Calculated properties

amorphous InGaZnO4 of low density (5.53 g/cm³), O atom (neighbours Zn at 1.86 Å (which has 3 O), In at 2.03 Å (4 O), In at 2.19 Å (6 O); 2.82 Å from the defect) at an O vacancy (charge +2; the missing O was bonded to 2 In and 1 Ga; nearest metals In at 2.4 Å, In at 2.5 Å, Ga at 2.9 Å, Ga at 3.0 Å and Zn at 3.1 Å), 1 eV broadening, energy scale calibrated to ZnO's measured peak | r²SCAN with a full core hole (remark: not checked against measurements; a learned potential made the glass) | O K-edge XAS peak cross-section (1st of 3 peaks): 0.41 Mb | O K-edge XAS peak cross-section (peak 2 of 3): 0.91 Mb | O K-edge XANES peak cross-section (peak 3 of 3): 0.43 Mb
first transition state in the aqueous cleavage of the Ge-O bond of Ge(OH)3-OSiH3 (a cluster model of SiGe's oxide) by F⁻, 3 further explicit waters, etchant at 1 mol/L, associative path; at this point: Ge-F forms | ωB97M-V/SMD//B3LYP-D4 | Wiberg index of the scissile Ge–O bond to the leaving group: 0.68 | IAO-derived charge of the germanium center: 1.74 e | leaving-oxygen IAO charge: -1.00 e | Wiberg index of the developing Ge···F bond: 0.15
MgSiO3 glass, reaction Si-O + H2O → Si-OH + H-O of one molecule with one Si-O bond, for a representative 1.62 Å bond between the Si under attack (bound to 4 O) and the leaving-group O (bound to 1 Si and 2 Mg, at 98° and 130° to the bond) | PBE0-D3(BJ) on r²SCAN+rVV10 geometries (remark: not checked against measurements; a learned potential made the glass; other bonds change too; the search is unsure in glasses with a metal) | relative energy ΔE of the reactant complex (free gas + empty glass = 0): -1.14 eV
free-standing 2H-MoTe2 monolayer with Hf at the Mo site | hybrid DFT (HSE06) (remark: such sites, shapes and spins missed their lab check) | Q_B(Hf) at q = -1: 1.67 e | net spin magnetic moment (q = -2): 0.0 μ_B | distance from Hf to the nearest Te atom, charge state q = -2: 2.82 Å | Q_B(Hf) at q = -2: 1.66 e
Rh3 Sn5 Y2 (space group #36), r²SCAN geometry, a < c < b setting | DFT-PBEsol | ⟨v_F⟩: 4.43 ×10⁵ m/s
gas-phase reaction SiCl(CH3)3 + cyclo[OSiH2OSiH2OSiH2] → Si(CH3)3(OSiH2OSiH2OSiH2Cl), second reactant: a molecular model of a siloxane ring of three Si; surface modeled: silica | transition-state theory with Eckart tunneling on r²SCAN-D4//ωB97X-D3(BJ) (remark: not checked against measurements; part of the path wasn't followed, so the barrier may be higher) | log10 rate constant (cm3 molecule-1 s-1, 100 °C, high-P limit): -36.0 | log10 rate constant (cm3 molecule-1 s-1, 200 °C, high-P limit): -31.6 | log10 rate constant (cm3 molecule-1 s-1, 300 °C, high-P limit): -28.7 | log10 rate constant (cm3 molecule-1 s-1, 400 °C, high-P limit): -26.6
amorphous oxide with a metal composition of In:Ga:Zn = 10:1:1, In atom (neighbours O at 2.05, 2.09 and 2.09 Å; H at 1.85 and 2.01 Å; nearest metal In at 3.36 Å; 1.66 Å from the defect) at an O vacancy holding two H (charge 0; as two H on metals; the missing O was bonded to 3 In; nearest metals In at 1.7 Å, In at 2.3 Å, In at 2.3 Å, In at 3.1 Å and In at 3.6 Å) | DFT (r2SCAN) (remark: such values missed their lab check, which had only other elements; a learned potential made the glass; the sign means little, as η is near 1) | C_Q (e²qQ/h) of ¹¹⁵In: -126 MHz | asymmetry parameter η of the electric field gradient tensor: 0.88
hydroxylated monoclinic HfO2(-111), with 2.3 terminal OH and 2.3 bridging OH per nm², surface Hf atom (bonded to 6 O, and to O and C of the adsorbate; 1.6 Å below the adsorbate-free surface's top heavy atom) beside intact adsorbed CO2, coverage 0.76 per nm² | PBEsol ΔSCF on r²SCAN+rVV10 geometries (remark: its lab check passed, but had no case like this; at best metastable, as a reacted form is lower; less sure for a transition metal in a compound) | hafnium 4f7/2 core-electron binding energy shift (ΔCEBE) from the same level in the substrate: 0.32 eV
Ca1 Ge2 Zn2 (space group #139), at the r2SCAN equilibrium geometry | PBEsol + Boltzmann transport with a constant relaxation time (remark: the same calculation in r2SCAN missed its lab check on Hall coefficients for a constant mean free path; a component's sign depends on the scattering that is assumed) | ordinary low-field Hall coefficient R_H for B ∥ a at 295 K (negative for electrons): 4.50 ×10⁻¹⁰ m³/C | low-field ordinary Hall coeff. (295 K, B ∥ c, n-type negative): 0.299 ×10⁻¹⁰ m³/C | directional mean of the ordinary Hall coefficient for ω_cτ ≪ 1 at 295 K (R_H < 0 for electrons): 3.10 ×10⁻¹⁰ m³/C
reaction H2* → 2 H* on Mo/N-terminated β-Mo2N(001) | rev-vdW-DF2 (remark: not checked against measurements) | ΔE_rxn (species adsorbed separately): -0.37 eV
amorphous oxide with a metal composition of In:Ga:Zn = 2:1:3, O atom (bonded to 3 In and 1 Zn; 2.76 Å from the defect) at an O vacancy holding one H (charge +1; as H on metal; the missing O was bonded to 2 In and 1 Zn; nearest metals Zn at 1.8 Å, In at 2.0 Å, In at 2.3 Å, In at 3.3 Å and Zn at 3.5 Å) | LAK on r²SCAN geometries (remark: such values missed their lab check; a learned potential made the glass; the sign means little, as η is near 1) | ¹⁷O quadrupolar coupling constant C_Q: -0.73 MHz
amorphous Si2N2O substrate exposing 1.7 NH2, 3.4 OH and 3.4 NH sites per square nanometer, GeCl4 adsorbed, A = 1.18 nm² per cell | transition-state theory on ωB97M-V//r²SCAN+rVV10 (remark: not checked against measurements; includes a surface proton's move; one patch of a glass that a learned potential made; the slab has a lower form) | molecular desorption activation energy from the local Arrhenius slope at 250 °C: 0.55 eV | log10 of the molecular desorption rate constant in s⁻¹ at 150 °C: 11.0 | log10 of the molecular desorption rate constant in s⁻¹ at 250 °C: 12.3 | log10 of the molecular desorption rate constant in s⁻¹ at 350 °C: 13.1
regular O atom near the interface of amorphous Al2O3 on β-Ga2O3(-201), 2.6 Å into the amorphous Al2O3 from interface 2, total charge +1, reaction: O-H → H on another O, sought towards the channel's middle | DFT (r2SCAN) (remark: one path at one site in one model; the products have a lower arrangement; only H's modes are counted, with one too many at the saddle; not checked against measurements) | ΔZPE of the forward barrier for H: -0.032 eV | ZPE correction to the forward barrier (D): -0.022 eV | ΔE_ZPE,rev (H): -0.033 eV | ZPVE correction to the reverse reaction barrier with D: -0.023 eV | zero-point energy contribution to ΔE of reaction, with hydrogen: 0.001 eV | ZPE correction to the reaction energy (D): 0.001 eV
4H-carborundum (space group #186), silver on the silicon site, 4H, Si(h) site, neutral charge state, 3 unpaired electrons, defect concentration 1×10²⁰ cm⁻³, directionally averaged | PBEsol (partly with r²SCAN force constants) + T-matrix and Boltzmann transport (remark: the same calculation in r2SCAN missed its lab check; leaves out scattering by the defect's spin or reorientation; from a small supercell, whose images affect the defect strongly) | lattice thermal conductivity κ_L at 300 K for a boundary mean free path of 20 nm: 24.4 W/m-K | lattice thermal conductivity κ_L at 300 K for a boundary mean free path of 100 nm: 51.3 W/m-K | lattice thermal conductivity κ_L at 300 K for a boundary mean free path of 1000 nm: 82.3 W/m-K
Cu1 Zr2 (space group #12), lattice constants b < c < a | r²SCAN + Boltzmann transport with electron-phonon scattering (remark: this method missed its lab check) | 295 K lattice-scattering resistivity ρ_ph (harmonic mean over the three principal axes): 103 uOhm cm | electron mean free path λ at 295 K, from the ρλ product and the phonon-limited resistivity: 1.50 nm
H⁻ + TeCl⁺ ion-pair channel of gas-phase TeHCl under electron impact | CCSD(T)//ωB97X-D3(BJ) (remark: not checked against measurements) | thermodynamic threshold (T = 0 K): 10.70 eV
amorphous oxide with a metal composition of In:Ga:Zn = 2:2:1, 14 Zn atoms, undefected host, quenched structure no. 2 | DFT (r2SCAN) (remark: not checked against measurements; a learned potential made the glass) | atom-to-atom spread (1σ) of the initial-state Zn 1s shift: 0.25 eV | lowest Zn 1s core-electron binding energy (CEBE) shift from the site average in the initial-state picture: -0.29 eV | initial-state E_B,max − ⟨E_B⟩ for the Zn 1s level of these atoms: 0.45 eV
gas-phase reaction SiFI⁻ → SiI + F⁻ | ωB97M-V//ωB97X-D3(BJ) (remark: not checked against measurements) | ΔE of dissociation at 0 K: 3.96 eV
wurtzite GaN alloyed with Ca and Ti at 8.33% and 8.33% of the cation sites, respectively, (0001) film, +2% biaxial strain, one Ga40Ca4Ti4N48 SQS | DFT (LDA) (remark: not checked against measurements) | a-axis lattice constant: 3.276 Å | lattice parameter c: 5.087 Å
AlN(0001) with three NH2 and one NH3 per four surface Al atoms, tricarbonyl(2,3-dimethylbutadiene)ruthenium adsorbed, A = 1.00 nm² per cell | HSE06-D3(BJ)//r²SCAN+rVV10 (remark: not checked against measurements; the polar slab has an unscreened field) | molecular E_ads, negative for exothermic adsorption: -0.68 eV
MoF6 adsorbed on Mo(110) with a precoverage of 5.3 CH3 nm⁻², in-plane cell area 1.12 nm² | rev-vdW-DF2 (remark: this method missed its lab check on clean surfaces) | ΔE_ads (negative for stable adsorption): -2.63 eV
adsorbed SiCl on Rh(111) with preadsorbed Si at 15.9 atoms/nm², in-plane cell area 1.01 nm² | optB88-vdW//rev-vdW-DF2 (remark: the same calculation in rev-vdW-DF2 missed its lab check on clean surfaces) | ΔE_form with SiH4, HCl and H2 gases as the energy reference: -1.14 eV | change in adsorption energy relative to the clean surface (positive = weaker binding): 1.65 eV
reaction Mo(Cp)* → Mo* + (Cp)* on Si-terminated Mo3Si(110) | rev-vdW-DF2 | d(Mo–C) at the transition state for the bond being cleaved: 3.02 Å | ν‡ (magnitude of the imaginary frequency, fixed slab): 26 cm⁻¹ | net Bader charge on the adsorbate in the activated complex: -0.17 e | ZPE difference between transition state and initial state: -0.08 eV
Al–O bond cleavage by F⁻ in the aluminum silicate cluster model Al(OH)2(H2O)-OSi(OH)3 in aqueous solution, 1 M etchant, 3 more waters treated explicitly, bond from the metal to the incoming group forms first | PBE0-D3(BJ)/SMD//B3LYP-D4 (remark: this method missed its lab check; in ωB97M-V/SMD it lies below a neighboring minimum, so is no barrier from that side; includes the metal's uptake of water; the metal may hold too few waters; forms with a further bridge, which can be much lower, were left out) | Gibbs energy ΔG of the Al–O bond-breaking transition state TS3 at 25 °C referenced to infinitely separated reactants: -13.4 kJ mol⁻¹
gaseous Ti(OH) | PBE0-D3(BJ) (remark: a ground state's spin is unsure) | r(Ti-O) between the central atom and the ligand: 1.833 Å | q(Ti) of the central atom, IAO: 0.50 e | atoms-in-molecules (AIM) charge of the central Ti atom: 0.70 e
bare cubic TaN(100), distorted, surface Ta atom (bonded to 5 N, and to C of the adsorbate; 0.6 Å below the adsorbate-free surface's top heavy atom; one of 2 alike) beside intact adsorbed hexafluoroacetylacetone (enol), coverage 0.65 per nm² | r²SCAN on r²SCAN+rVV10 geometries (remark: the thin slab distorts; the surface is metastable, as it has a lower form) | Bader atomic charge q(Ta) in the electronic ground state: 1.91 e | Bader charge of Ta with the core hole (hole charge included): 1.40 e | full span of initial-state Ta 4f7/2 XPS shifts within the set of like atoms (highest − lowest): 0.09 eV
Si(100)-(2×1), with one Cl on each dimer atom, etch step (*Si)2(*SiCl)Si• + HF(g) → (*Si)2(*SiCl)SiF + H(g) (the dangling bond taking F from HF), 1.18 nm² cell | r²SCAN+rVV10 | outward dipole difference per cell, μ_final − μ_initial, between the surfaces after and before the step, with any gaseous product desorbed: -0.08 e Å
polar Pca2₁ HfO2 with cation-site fractions of 3.12% Lu and 3.12% Ta, zero stress, single Hf30LuTaO64 SQS, lowest-energy unconstrained switching path found, 32 f.u. reversed | DFT (LDA) (remark: not checked against measurements) | transition-state energy for polarization switching, relative to the initial polar state: 58.6 meV per formula unit
diamond (carbon), substitutional tungsten, net charge: +1, unpaired electrons: 1, free-carrier scattering omitted | r²SCAN + T-matrix and Boltzmann transport (remark: this method missed its lab check on dopants that give free carriers; leaves out scattering by the defect's spin or reorientation; rough, as its electronic state depends on the k-points; the force constants are rough) | lattice contribution to the thermal conductivity at 300 K with 1 × 10¹⁷ defects per cm³: 2300 W/m-K | k_L (300 K, defect conc. 1e18 cm⁻³): 2040 W/m-K | lattice heat conductivity for 1 × 10¹⁹ defects per cubic centimeter at 300 K: 1180 W/m-K | lattice contribution to the thermal conductivity at 300 K with 1 × 10²⁰ defects per cm³: 315 W/m-K
MgO (space group Fm-3m), Cr on Mg's site | r²SCAN with HSE06 band edges (remark: this method missed its lab check) | lowest value of q among the stable charge states: 0.00 e
ferroelectric orthorhombic phase of HfO2 with 50% Zr on cation sites, the dopants filling neighbouring cation layers perpendicular to [100] one after another, uniform switching with interconversion of polar and spacer layers, Hf16Zr16O64 supercell, no external stress | r²SCAN+rVV10 (remark: this method missed its lab check; another path to the same state is lower; real films switch at far lower fields) | forward intrinsic coercive field (maximum-slope estimate from the switching path): 17.4 MV/cm | E_c,int from the path's maximum slope, backward direction: 17.5 MV/cm
gas-phase DEA reaction WF3 + e⁻ → WF2⁻ + F | ωB97M-V//ωB97X-D3(BJ) (remark: not checked against measurements; a ground state's spin is unsure) | thermodynamic threshold (T = 0 K): 4.16 eV